Calculated properties

| Compound | System | Functional | Remark | Change in electron barrier height, ΔΦB,n (positive = higher EWF) [eV] |
|---|---|---|---|---|
| W on Mo's site in a stack of monoclinic HfO2(010) between Mo(110) electrodes with 5.6 more O per nm² | in the electrode's outer plane at interface 1, at a site bonded to 9 Mo + 2 O, 9.4×10¹³ per cm² | LAK | one site in one model; only its sign was checked against measurements | -0.03 |
| substitutional Sr at the Al site in an amorphous Al2O3 stack between Mo(110) electrodes with 6.2 extra O/nm² | 2.4 Å from the electrode's outer plane at interface 1, at a site bonded to 5 O, 8.9×10¹³ per cm² | GGA-PBEsol | one site in one model; only its sign was checked against measurements | 0.30 |
| substitutional Ti_Zr defect in an o-Hf0.5Zr0.5O2 stack with TiN(111) contacts on both sides and 5.6×10¹⁴ cm⁻² of additional O | 3.0 Å from the electrode's outer plane at interface 2, at a site bonded to 6 O, 6.3×10¹³ per cm² | LAK | one site in one model; the oxide holds a little charge at the Fermi level; only its sign was checked against measurements | 0.11 |
| La-for-Hf substitution in the TiN(001)/a-HfO2/TiN(001) stack | 2.5 Å from the electrode's outer plane at interface 1, at a site bonded to 1 N + 5 O, 8.6×10¹³ per cm² | HSE | one site in one model; includes a wider rearrangement of the stack; another form of the defect shifts it differently; only its sign was checked against measurements | 0.43 |
| Ti on Al's site in a stack of amorphous Al2O3 between Ru(0001) electrodes | 2.3 Å from the electrode's outer plane at interface 1, at a site bonded to 3 O + 2 Ru, 10.5×10¹³ per cm² | GGA-PBEsol | one site in one model; another form of the defect shifts it differently; only its sign was checked against measurements | -0.15 |
| Si-for-Ti substitution in the TiN(001)/a-Al2O3/TiN(001) stack (excess O: 5.2 nm⁻²) | 1.0 Å from the electrode's outer plane at interface 1, at a site bonded to 5 N + 1 O, 8.6×10¹³ per cm² | r²SCAN | one site in one model; the defect moves or rebonds away from this site; another form of the defect shifts it differently; only its sign was checked against measurements | -0.24 |